crystal; space group; system; method; remark; log10 of the equilibrium concentration of dissolved He in atoms per host atom at 100 °C; log10 of the equilibrium concentration of dissolved He in atoms per host atom at 400 °C; log10 of the equilibrium concentration of dissolved He in atoms per host atom at 800 °C
Ir; Fm-3m; interstitial He, under 1 bar of He, if no compound forms; r2SCAN+rVV10 on rescaled r2SCAN geometries; not checked against measurements; -96.2; -55.5; -36.7
W; Im-3m; He trapped at a vacancy, vacancies in equilibrium, under 1 bar of He, if no compound forms; DFT (r2SCAN); not checked against measurements; -77.2; -45.6; -30.9
molybdenum; #229; He bound to a monovacancy, exposed to He at a partial pressure of 1 bar, vacancy population equilibrated, in the absence of compound formation; PBEsol on rescaled r2SCAN geometries; not checked against measurements; -68.4; -40.6; -27.7
titanium disilicide; #70; helium interstitial, in a 1 bar helium atmosphere, barring compound formation; RPBE on rescaled r2SCAN geometries; not checked against measurements; -61.2; -36.6; -25.1